bare Ir(111) surface, surface Ir atom (bonded to 9 Ir, and to C of the adsorbate; 0.1 Å above the adsorbate-free surface's top heavy atom; one of 3 alike) beside intact adsorbed dicobalt hexacarbonyl tert-butylacetylene, adsorbate coverage of 0.63 per nm² by RPBE ΔSCF on r2SCAN+rVV10 geometries (remark: its lab check passed, but had no case like this; partly dissociated, with a bond stretched by over 18%; at best metastable, as a reacted form is lower) => binding energy of the Ir 4f7/2 photoemission line (zero at the Fermi level, calibrated using one measured line) 60.74 eV, Ir 4f7/2 BE shift from the substrate signal -0.06 eV
ruthenium (P6_3/mmc), cleavage through a sheet of Cu on Ru sites in the (0001) plane, 1 Cu per 2 primitive in-plane unit cells (planar density 7.9 × 10¹⁴ cm⁻²), electrically neutral cell, fracture plane between layers initially 2.13 Å apart by r2SCAN meta-GGA (remark: this method missed its lab check; r2SCAN probably overstates the clean faces' magnetism) => change in relaxed ideal work of fracture per Cu atom (energy at the new surface minus that in the bulk, negative if embrittling) -0.77 eV, relative shift of the relaxed separation work from the pure-crystal value -16.9 %
amorphous SiO2 with 4.1 OH per nm², reaction O-H* + O-GeI3* → (O)2GeI2* + HI (later ligand exchange; following O-H* + GeI4 → O-GeI3* + HI; the grafted Ge is bonded to one O of the surface), 1.45 nm² cell by r2SCAN+rVV10 (remark: this method missed its lab check on barriers; one patch of a glass that a learned potential made) => activation energy 1.44 eV, backward barrier from the adsorbed products 0.70 eV
HfZrO4 (Pc), La on Zr's site next to Si on Hf's site, an ordered alloy, in its lowest form at each charge by DD-r2SCAN (remark: not checked against measurements) => lowest diagonal component of the elastic dipole tensor in its principal axes, for charge state -1 and a Fermi level at the valence band edge (positive if it swells the crystal) 16.8 eV, elastic dipole P_mid (intermediate eigenvalue, positive for outward expansion of the crystal), charge -1, EF = VBM 21.6 eV, largest principal value of the elastic dipole tensor in charge state -1 with the Fermi level at the VBM (positive for lattice expansion) 27.0 eV
O vacancy close to the GaN(0001)/Al2SiO5 interface, d = 1.5 Å into a-Al2SiO5 from interface 2 (GaN N face (000-1) / Al2SiO5), site bonded to 2×Al + 1×Si by HISS (remark: one site in one model; shallow levels aren't counted; the defect moves or rebonds away from this site; its rebonding leaves an atom further out short of a bond; a lower structure may be missing) => stable charge state at the VBM of GaN 2 e, stable charge state at the CBM of GaN 0.00 e
MgF2(110), ligand transfer F* + AlCl(CH3)2 → Cl* + AlF(CH3)2, which hands Cl to a top Mg atom (originally bonded to 5 F), 1.58 nm² supercell by r2SCAN+rVV10 (remark: not checked against measurements) => adsorption energy E_ads prior to reaction, with negative values for exothermic adsorption -1.97 eV
initially bare amorphous HfO2, then modified (added HBr: 7.5 per nm²), recoil ejection of Br from the surface, kick along the outward normal to the Br atom, which has no covalent bonds to the surface and lies 2.23 Å below the highest atom, 1.19 nm² cell at 0 K, one trajectory after a recoil of 5.44 eV by r2SCAN molecular dynamics (remark: a learned potential made the glass) => m(Br) within the atomic spheres at t = 119.8 fs 0.00 μB, m(Br) within the atomic spheres at t = 142.3 fs 0.00 μB, m(Br) within the atomic spheres at t = 164.8 fs 0.00 μB
a-In-Ga-O (cation ratio In:Ga = 2:1), O atom (bonded to 3 In and 1 Ga; 2.65 Å from the defect) at interstitial H (charge +1; as a hydroxyl; nearest metals In at 2.5 Å, In at 2.5 Å, In at 2.8 Å, In at 3.0 Å and In at 3.1 Å) by r2SCAN meta-GGA (remark: such values missed their lab check; a learned potential made the glass) => ¹⁷O QCC (C_Q) 2.47 MHz, ηQ 0.77